Calculated properties

With r²SCAN+rVV10, we obtain for the reaction O-GaMe2* + N2O → O-GaMe(OMe)* + N2 (oxidant's insertion; following O-H* + GaMe3 → O-GaMe2* + CH4; the grafted Ga is bonded to one O and one OH of the surface) on (101) face of α-cristobalite (SiO₂) bearing 4.9 single silanols (≡Si–OH) per square nanometre (simulation cell of area 1.63 nm²) a transition-state Hirshfeld charge of the reacting carbon atom of -0.16 e, a transition-state Hirshfeld charge of the reacting nitrogen atom of 0.12 e, a transition-state Hirshfeld charge of the reacting oxygen atom of -0.15 e, a top of the slab's occupied states referenced to vacuum after the step once any gaseous product has left of -6.71 eV and a slab LUMO energy relative to vacuum after the reaction step (any gaseous product removed) of -1.38 eV.